DFT results

When the vanadium indium oxide VInO3 in R-3 is calculated with DFT-PBEsol (remark: doubtful: differences from other cells or methods may come from unequal k-meshes, smearings or other settings), the softest optical mode frequency at q = 0 (negative if unstable) is 128.8 cm-1. We ran DFT-PBEsol on the Ta-Ti compound Ta2Ti5 in I4/mmm and found that its softest optical mode frequency at q = 0 (negative if unstable) is 63.26 cm-1. We ran HISS on Ba3Sr in Cmmm and found that its softest optical mode frequency at q = 0 (negative if unstable) is 17.70 cm-1. When the Sc-Ni-Hg compound Sc3Ni2Hg in P4/mmm (fixed Sc3Ni2Zn cell) is calculated with SevenNet-l3i5 (machine-learned potential), the softest optical mode frequency at q = 0 (negative if unstable) is 60.23 cm-1. When the copper niobium antimonide CuNb2Sb3 in P-4m2 (uniaxial strain ∥ [001]: +0.75%) is calculated with DFT-PBEsol, the softest optical mode frequency at q = 0 (negative if unstable) is 91.03 cm-1. When ZnSnSbBi in R3m is calculated with DFT-r2SCAN (remark: metallic, and in good metals electrons carry most of the heat; the lattice part leaves out scattering by electrons, so may be too high), the softest optical mode frequency at q = 0 (negative if unstable) is 30.79 cm-1, the κl,avg (300 K) is 7.056 W/m-K, the lattice contribution to the thermal conductivity normal to the c axis at 300 K is 7.891 W/m-K, the κL,c(300 K) is 5.387 W/m-K and the isotropic average of the lattice thermal conductivity tensor at 300 K in the absence of isotopic disorder is 7.136 W/m-K. When Zn2GeTe4 in I-42m (+0.75% uniaxial strain along [100]) is calculated with DFT-PBEsol, the softest optical mode frequency at q = 0 (negative if unstable) is 53.10 cm-1. When the sodium copper zirconium telluride Na2Cu2ZrTe4 in C2/m is calculated with DFT-r2SCAN, the softest optical mode frequency at q = 0 (negative if unstable) is 27.52 cm-1. When the Sc-Ru-Pt compound Sc2RuPt in P4/mmm is calculated with DFT-HSE06, the softest optical mode frequency at q = 0 (negative if unstable) is 130.6 cm-1. When Sc2TeS in R-3m is calculated with DFT-PBEsol, the softest optical mode frequency at q = 0 (negative if unstable) is 135.7 cm-1, the e-ph resistivity at 300 K (I ∥ ab) is 40.70 micro-ohm cm, the c-axis resistivity due to electron-phonon scattering at 300 K is 206.5 micro-ohm cm, the electron-phonon coupling parameter is 0.322 and the electronic mean free path ℓ at 300 K is 8.703 nm. We ran DFT-PBEsol on calcium metaantimonate in C2/m (fixed CaV2O6 cell) and found that its softest optical mode frequency at q = 0 (negative if unstable) is 94.76 cm-1, its average high-frequency dielectric constant is 3.980 and its static refractive index n(0) averaged over directions is 1.995. We ran DFT-r2SCAN on the lithium scandium arsenide Li3ScAs2 in P-3m1 (fixed Li3GdAs2 cell) and found that its softest optical mode frequency at q = 0 (negative if unstable) is 95.95 cm-1.